Ga3AlNAs3 [Pmm2] by PBEsol -> calculated bandgap energy 0.00 eV
MoAl [Fd-3m] by HSE06 -> calculated bandgap energy 0.00 eV
Mo3AlCN [P-3m1], on the lattice of Ti3AlCN by r²SCAN -> calculated bandgap energy 0.00 eV
Ni₂GaAl [P6₃/mmc, No. 194] by HISS -> calculated bandgap energy 0.00 eV
Mg₂CdO₃ [P3̄m1, No. 164], P = 4 GPa by HSE12 -> calculated bandgap energy 4.30 eV
Ca₂AuAs [R3m, No. 160] by GW (G0W0@r2SCAN) -> calculated bandgap energy 0.69 eV
Ti₃Mg₂ [R3̄m, No. 166], (0001) biaxial strain, ε = -2.4% by PBEsol+DMFT -> calculated bandgap energy 0.00 eV
LaZnGa [Ima2, No. 46], using the LaZnAl cell parameters by vdW-DF2 -> calculated bandgap energy 0.00 eV